DFT results

crystal & symmetry & system & method & remark & result \\
\hline
Sr2PtAl & R3m & (11-20) surface, 6.5 Å film & HSE06 & - & density of states within about 0.2 eV of the Fermi level 0.645 states/eV per atom \\
TaRuGe & P-6m2, hexagonal & (11-20)-oriented surface, 6.4 Å slab & GAM & - & density of states within about 0.2 eV of the Fermi level 0.984 states/eV per atom \\
TiIrAl$_{2}$ & I-4m2, tetragonal & - & r²SCAN+SOC & - & density of states within about 0.2 eV of the Fermi level 0.435 states/eV per atom; mean Fermi velocity 4.523 10⁵ m/s \\
Au$_{8}$In & C2/m, monoclinic & (1 0 0)-oriented surface, 12.9 Å slab & LDA & doubtful & density of states within about 0.2 eV of the Fermi level 0.312 states/eV per atom \\